Computed values

Formula	Symmetry	System	Functional	Volume [Å³ per atom]
B2FeMn	No. 11	biaxial ε∥ = +0.5%, (001) plane	MACE-MPA-0 (machine-learned potential)	7.8
HfNb3N4	Imm2	+1% biaxial strain in the (100) plane	DFT-r2SCAN	11.0